crystal  space group  functional  result
BiMn2O5  Pbam, No. 55  r2SCAN+U  mean on-site interatomic force constant (IFC) for Bi 165 N/m; mean on-site interatomic force constant (IFC) for Mn 377 N/m; mean on-site interatomic force constant (IFC) for O 194 N/m
ZrPdGe  Pnma, No. 62  DFT-r2SCAN  mean on-site interatomic force constant (IFC) for Zr 157 N/m; mean on-site interatomic force constant (IFC) for Pd 131 N/m; mean on-site interatomic force constant (IFC) for Ge 175 N/m
Co2FeGeO6  R3, No. 146  r2SCAN+U  mean on-site interatomic force constant (IFC) for Co 338 N/m; mean on-site interatomic force constant (IFC) for Fe 236 N/m; mean on-site interatomic force constant (IFC) for Ge 395 N/m; mean on-site interatomic force constant (IFC) for O 247 N/m
fayalite (iron orthosilicate)  -  r2SCAN+U  mean on-site interatomic force constant (IFC) for Fe 156 N/m; mean on-site interatomic force constant (IFC) for Si 708 N/m; mean on-site interatomic force constant (IFC) for O 270 N/m
Be3Mn4Si3O12Se  P-43n, No. 218  r2SCAN+U  mean on-site interatomic force constant (IFC) for Be 255 N/m; mean on-site interatomic force constant (IFC) for Mn 150 N/m; mean on-site interatomic force constant (IFC) for Si 753 N/m; mean on-site interatomic force constant (IFC) for O 327 N/m; mean on-site interatomic force constant (IFC) for Se 115 N/m
Ge2P2S6  Pc, No. 7  r2SCAN+rVV10  mean on-site interatomic force constant (IFC) for Ge 88 N/m; mean on-site interatomic force constant (IFC) for P 373 N/m; mean on-site interatomic force constant (IFC) for S 148 N/m
Sr3CaRhO6  R-3c, No. 167  DFT-r2SCAN  mean on-site interatomic force constant (IFC) for Sr 112 N/m; mean on-site interatomic force constant (IFC) for Ca 170 N/m; mean on-site interatomic force constant (IFC) for Rh 521 N/m; mean on-site interatomic force constant (IFC) for O 144 N/m
Ti2TeSe6  C2/m, No. 12  r2SCAN+rVV10  mean on-site interatomic force constant (IFC) for Ti 104 N/m; mean on-site interatomic force constant (IFC) for Te 134 N/m; mean on-site interatomic force constant (IFC) for Se 99 N/m
TlTbP2Se6  P21  r2SCAN+rVV10  mean on-site interatomic force constant (IFC) for Tl 27 N/m; mean on-site interatomic force constant (IFC) for Tb 104 N/m; mean on-site interatomic force constant (IFC) for P 297 N/m; mean on-site interatomic force constant (IFC) for Se 120 N/m
KHo2CuSe4  Cmcm, No. 63  r2SCAN+rVV10  mean on-site interatomic force constant (IFC) for K 40 N/m; mean on-site interatomic force constant (IFC) for Ho 118 N/m; mean on-site interatomic force constant (IFC) for Cu 63 N/m; mean on-site interatomic force constant (IFC) for Se 108 N/m
thallium hexachlorostannate (Tl2SnCl6)  Fm-3m, No. 225  r2SCAN+rVV10  mean on-site interatomic force constant (IFC) for Tl 14 N/m; mean on-site interatomic force constant (IFC) for Sn 257 N/m; mean on-site interatomic force constant (IFC) for Cl 74 N/m
LiSr2CoN2  P42/mnm, No. 136  DFT-r2SCAN  mean on-site interatomic force constant (IFC) for Li 56 N/m; mean on-site interatomic force constant (IFC) for Sr 106 N/m; mean on-site interatomic force constant (IFC) for Co 226 N/m; mean on-site interatomic force constant (IFC) for N 163 N/m
TaSn2  Fddd  DFT-r2SCAN  mean on-site interatomic force constant (IFC) for Ta 210 N/m; mean on-site interatomic force constant (IFC) for Sn 98 N/m
orthorhombic calcium zirconate  -  DFT-r2SCAN  mean on-site interatomic force constant (IFC) for Ca 119 N/m; mean on-site interatomic force constant (IFC) for Zr 354 N/m; mean on-site interatomic force constant (IFC) for O 174 N/m
K2AgSb  Cmcm, No. 63  r2SCAN+rVV10  mean on-site interatomic force constant (IFC) for K 25 N/m; mean on-site interatomic force constant (IFC) for Ag 61 N/m; mean on-site interatomic force constant (IFC) for Sb 85 N/m
YAl7N8  Cm, No. 8  DFT-r2SCAN  mean on-site interatomic force constant (IFC) for Y 385 N/m; mean on-site interatomic force constant (IFC) for Al 314 N/m; mean on-site interatomic force constant (IFC) for N 309 N/m
BaAgBiS3  P21/m, No. 11  r2SCAN+rVV10  mean on-site interatomic force constant (IFC) for Ag 54 N/m; mean on-site interatomic force constant (IFC) for Ba 65 N/m; mean on-site interatomic force constant (IFC) for Bi 89 N/m; mean on-site interatomic force constant (IFC) for S 77 N/m
SrCaAg2As2  P-3m1, No. 164  DFT-r2SCAN  mean on-site interatomic force constant (IFC) for Sr 60 N/m; mean on-site interatomic force constant (IFC) for Ca 55 N/m; mean on-site interatomic force constant (IFC) for Ag 74 N/m; mean on-site interatomic force constant (IFC) for As 98 N/m
Sr2Pd2Al  Fdd2  DFT-r2SCAN  mean on-site interatomic force constant (IFC) for Sr 58 N/m; mean on-site interatomic force constant (IFC) for Pd 63 N/m; mean on-site interatomic force constant (IFC) for Al 87 N/m
ZnInAlTe4  I-4, No. 82  r2SCAN+rVV10  mean on-site interatomic force constant (IFC) for Zn 82 N/m; mean on-site interatomic force constant (IFC) for In 118 N/m; mean on-site interatomic force constant (IFC) for Al 135 N/m; mean on-site interatomic force constant (IFC) for Te 108 N/m
w-boron nitride  -  DFT-r2SCAN  mean on-site interatomic force constant (IFC) for B 525 N/m; mean on-site interatomic force constant (IFC) for N 610 N/m
BaAg2SnS4  I222  DFT-r2SCAN  mean on-site interatomic force constant (IFC) for Ag 58 N/m; mean on-site interatomic force constant (IFC) for Ba 51 N/m; mean on-site interatomic force constant (IFC) for Sn 233 N/m; mean on-site interatomic force constant (IFC) for S 110 N/m
L12 VIr3  -  DFT-r2SCAN  mean on-site interatomic force constant (IFC) for V 136 N/m; mean on-site interatomic force constant (IFC) for Ir 253 N/m
RbY2CuS4  Cmcm, No. 63  DFT-r2SCAN  mean on-site interatomic force constant (IFC) for Rb 44 N/m; mean on-site interatomic force constant (IFC) for Y 127 N/m; mean on-site interatomic force constant (IFC) for Cu 63 N/m; mean on-site interatomic force constant (IFC) for S 111 N/m